DFT results

When interstitial H near the interface of SiO2 on the polar faces of 4H-SiC (model 3) (2.4 Å into the amorphous SiO2 from interface 2, the C face, (000-1), of 4H-SiC against SiO2, bonded to 1 O at charge +1, bonded to 1 O at charge -1) is calculated with HSE (remark: one site in one model; includes a wider rearrangement of the stack; its rebonding leaves an atom further out short of a bond; involves a charge that breaks a bond of the interface's own; the H stays a proton, with its electrons on the stack's own atoms; this method missed its lab check), the optical transition level for charge 0 → -1 above E_V of 4H-SiC is 2.53 eV, the Franck-Condon relaxation energy in charge state -1 after the vertical transition from 0 is 0.59 eV and the total mass-weighted displacement, 0/-1 is 1.5 amu^½ Å.